Computed values

crystal & symmetry & system & theory & remark & Fermi contact hyperfine coupling a$_{iso}$ of ¹⁷O [MHz] & anisotropic ¹⁷O hyperfine coupling constant b (A∥ = a + 2b) [MHz] & nuclear quadrupole coupling constant of ¹⁷O [MHz] & EFG asymmetry parameter η & Voronoi spin population of the atom [electrons] & PAW-sphere s spin population of the atom [electrons] \\
\hline
monoclinic hafnium oxide & P2$_1$/c, monoclinic & aluminum-zirconium pair (Al$_\text{Hf}$–Zr$_\text{Hf}$), charge 0, spin 1/2, about C1 symmetry, nucleus: O with 3 Hf at 2.04 to 2.17 Å, 2.74 Å from the atom with the most spin & HSE & a lower, rearranged state exists & -8.88 & -7.09 & 1.24 & 0.76 & 0.039 & 0.001 \\